* Ba2Sb3 (space group P21/c): r2SCAN+rVV10 VB1–VB2 splitting 0.00 eV
* CsLa2CuSe3S (space group Cmcm): r2SCAN+rVV10 m*h,a 1.6 mₑ, m*h,∥c 6.8 mₑ, mh* along b 22 mₑ
* AlGa2Hf2 (space group C2/m): r²SCAN minimum Ga–Al interatomic distance 2.47 Å, shortest Ga–Ga bond length 2.47 Å, minimum Hf–Ga interatomic distance 2.79 Å
* FeO24P6Ti4 (space group C2): HSE06 max abs(m) in Fe atomic spheres 3.56 μB